Calculated properties

Within rev-vdW-DF2//r2SCAN+rVV10, the etch step (*O)3SiF + HCl(g) + NH3(g) → (*O)2SiClF + *OH + NH3(g) (HCl breaking the Si-O back bond, with NH3 as the proton's relay) on α-cristobalite SiO2(101) with 4.9 single silanols per nm² (1.63 nm² cell) (remark: not checked against measurements; a better way to the gas may need less; the product is barely a minimum) is found to have a desorption energy of the gaseous product of 0.55 eV.